Simulation summary

r²SCAN predicts that CrCo2Ge Heusler alloy(110) surface (8.0 Å thick) has a computed band-gap energy of 0.00 eV. r²SCAN predicts that the calcium silver phosphide CaAgP [P-62m] has a maximum zone-centre phonon frequency ω_max of the modelled cell of 268.9 1/cm. LDA predicts that the (010) surface of K2W2O7 [P21/c] (6.9 Å film) has a valence band maximum below the vacuum level of 5.90 eV. SevenNet-0 (machine-learned potential) gives MgZn3S2TeSe [Pm] a S-wave velocity of the polycrystalline material of 2.061 km/s and a Debye temperature (elastic) of 239.1 K.